Simulation summary

AlH(CH3)2 adsorbed on Al-terminated Al3Ta(110) precovered with 17.2 Al per nm², 1.4 nm² cell / r2SCAN+rVV10//rev-vdW-DF2 (remark: the same calculation in rev-vdW-DF2 missed its lab check on clean surfaces) / Ead (negative = bound): -1.25 eV / adsorption energy relative to that on the clean surface (positive = destabilized): 0.71 eV
bare Si(111)-2×2 with adatoms, band of the rock of AsH2 bonded to Si (one mode per cell) at the reacting site after the step AsH3(g) → AsH2* + H* (at an adatom and the nearest rest atom (bare Si and bare Si)), 1.5 nm² per periodic cell / rev-vdW-DF2 (remark: not checked against measurements; the product may have lower forms) / infrared band strength per cell for out-of-plane polarisation: 0.0 km/mol
atomic N adsorbed on hydroxylated α-Al2O3(1-102), with 4.1 terminal OH and 4.1 bridging OH per nm², coverage 0.82 per nm², reacted: NH (with H from the surface, on Al and O) / rev-vdW-DF2//r2SCAN+rVV10 (remark: not checked against measurements; other products may be lower) / adsorption energy with surface reaction, referenced to the gas-phase molecule (exothermic negative): -2.71 eV
amorphous Ga-Zn oxide (Ga:Zn = 1:2), O atom (bonded to 1 Ga and 3 Zn; 3.93 Å from the defect) at an O vacancy holding two H (charge +2; as one H on metal and a hydroxyl; the missing O was bonded to 1 Ga and 3 Zn; nearest metals Zn at 1.7 Å, Zn at 2.0 Å, Zn at 2.9 Å, Ga at 3.0 Å and Zn at 3.1 Å) / LAK on r2SCAN geometries (remark: such values missed their lab check; a learned potential made the glass; includes a lasting rearrangement of the glass) / ¹⁷O NMR quadrupolar coupling parameter C_Q: -2.69 MHz
a single Mn adatom on Ag(111) under 3% of biaxial tension / transition-state theory on PBEsol with r2SCAN+rVV10's prefactor (remark: not checked against measurements; only a scale, as the barrier is under 3 kT) / jump rate per path along the easiest diffusion direction at 25 °C: 2.2e+11 s⁻¹ / jump rate per path along the easiest diffusion direction at 100 °C: 3.3e+11 s⁻¹ / jump rate per path along the easiest diffusion direction at 250 °C: 5.3e+11 s⁻¹ / jump rate per path along the easiest diffusion direction at 400 °C: 6.8e+11 s⁻¹
a Si dangling bond (backed by three Si) near the interface of HfO2 on Si(001), 0.7 Å into the Si from interface 2, the lower (001) face of Si against HfO2, total charge 0, reaction: Si• + H2S → Si-SH + H / r2SCAN + transition-state theory with a kT/h prefactor (remark: one path at one site in one model; a route with other bond changes is lower; the released atom ends up bonded, not free; not checked against measurements) / log10(k_reverse [s⁻¹]) at 125 °C, incl. ZPE: 1.6 / log10(k_reverse [s⁻¹]) at 400 °C, incl. ZPE: 6.4
adsorbed iodine atom on a rhodium (111) surface already carrying 1.9 cyclopentadienyl ligands per square nanometer, slab cell with a surface area of 1.57 nm² / rev-vdW-DF2 (remark: this method missed its lab check on clean surfaces) / Ead (negative = bound): -3.33 eV
AlN, carbon–germanium complex (C_N–Ge_Al), charge +1, spin 1/2, about Cs symmetry, nucleus: N with 4 Al at 1.89 to 1.91 Å, 3.02 Å from the atom with the most spin, mean of 2 alike / HSE06 / ¹⁴N principal hyperfine coupling constant (smallest in magnitude): 1.95 MHz / ¹⁴N HFC principal value Aii (second largest in magnitude): 1.99 MHz / A(¹⁴N) principal value (largest in magnitude): 10.6 MHz / core spin-polarisation contribution to the ¹⁴N Fermi contact term: -2.76 MHz
amorphous SiO2 with 4.1 OH per nm², reaction O-H* + O-As(NMe2)2* → (O)2As(NMe2)* + HNMe2 (later ligand exchange; following O-H* + As(NMe2)3 → O-As(NMe2)2* + HNMe2; the grafted As is bonded to one O of the surface), 1.45 nm² cell / r2SCAN+rVV10 (remark: one patch of a glass that a learned potential made; the saddle covers only part of the step) / ZPE correction to Ea: 0.04 eV
hexagonal HfB2 in #191, AlB2-type, (10-10)[-12-10] shear, other stress components relaxed / r2SCAN / lowest Christoffel eigenvalue ρv² over all propagation directions at 17.5% shear strain: 54.9 GPa
amorphous InGaO_x (In/Ga = 2/1), In atom (with a share of the trapped electrons; neighbours O at 2.10, 2.29, 2.37 and 2.45 Å; H at 2.22 Å; nearest metal Ga at 2.71 Å; 1.76 Å from the defect) at an O vacancy with one H 2.8 Å away (charge -1; as H on metal; the missing O was bonded to 2 In and 2 Ga; the metals nearest to the vacant site are In at 1.8 Å, Ga at 1.9 Å, In at 2.2 Å, Ga at 2.5 Å and Ga at 3.6 Å) / r2SCAN (remark: such values missed their lab check, which had only other elements; a learned potential made the glass; metals trap two of the electrons, and in HSE06 such forms are almost never as stable as charge +1; includes a lasting rearrangement of the glass) / ¹¹⁵In quadrupolar coupling constant C_Q: -430 MHz / electric field gradient asymmetry parameter: 0.21
amorphous indium gallium zinc oxide with an atomic ratio of In:Ga:Zn = 1:4:1, O atom (neighbours Ga at 1.91 Å (which has 4 O), Zn at 1.98 Å (4 O), In at 2.12 Å (6 O), In at 2.24 Å (5 O)), pristine, quenched model 7, 1 eV broadening, energies calibrated against the measured ZnO peak / LAK with a full core hole on r2SCAN geometries (remark: not checked against measurements; a learned potential made the glass) / oxygen K-edge photoabsorption cross section at peak 1 of 2: 1.12 Mb / O K-edge XAS peak cross-section (peak 2 of 2): 0.98 Mb
As-substituted GaN (P63mc, N-site dopant fraction 1.39%, dopant density 6.1×10²⁰ cm⁻³), regularly spaced neutral dopants, constrained to the pristine r2SCAN cell, no SO coupling / TASK on r2SCAN geometries (remark: not checked against measurements) / computed average energy of the dopant-induced band in the gap above Ev: 0.12 eV / computed energy of the in-gap impurity band bottom with respect to the valence band edge: 0.04 eV / computed upper edge of the in-gap impurity band relative to the VBM: 0.23 eV / filling fraction of the dopant-induced band in the gap: 100 % / As contribution to the impurity band in the band gap: 20 % / weight on the first coordination shell of As of the impurity band (IB) within the bandgap: 13 %
wurtzite-type ZnO with beryllium substituted on 8.33% of the cation sites, (0001) film, 0% biaxial strain, one Zn44Be4O48 SQS, lowest-barrier unconstrained switching path found, 48 f.u. / LDA (remark: not checked against measurements) / polarization reversal barrier: 64.3 meV per formula unit
hydroxylated h-La2O3(0001) with 10.0 OH nm⁻², C atom (in C6H17HfN2O; bonded to 3 H and N; one of 2 alike) of the adsorbed product of the step O-Hf(NEtMe)3* + H2O → O-Hf(NEtMe)2(OH)* + HNEtMe (earlier: Hf(NEtMe)4 binds at O-H and loses NEtMe as HNEtMe), adsorbed at an areal density of 0.83/nm² / HSE06 ΔSCF on r2SCAN+rVV10 geometries (remark: its lab check passed, but had no case like this; one of several forms of this termination; the surface is metastable, as it has a lower form; the product may have lower forms; a little less sure, as it converged slowly) / EB(C 1s) (adsorbate-free surface E_vac = 0, calibrated to one experimental line): 289.33 eV
amorphous indium gallium zinc oxide with an atomic ratio of In:Ga:Zn = 3:1:1, Zn atom (neighbours O at 1.84, 1.93, 1.94 and 2.10 Å; nearest metal Ga at 2.89 Å; 2.39 Å from the defect) at an O vacancy (charge +2; the missing O was bonded to 1 In, 1 Ga and 1 Zn; nearest metals In at 2.1 Å, Ga at 2.1 Å, Zn at 2.4 Å, In at 3.2 Å and Ga at 3.3 Å) / HSE06 on r2SCAN geometries (remark: such values missed their lab check; a learned potential made the glass; the sign means little, as η is near 1) / ⁶⁷Zn C_Q: -30.1 MHz / electric field gradient asymmetry parameter: 0.97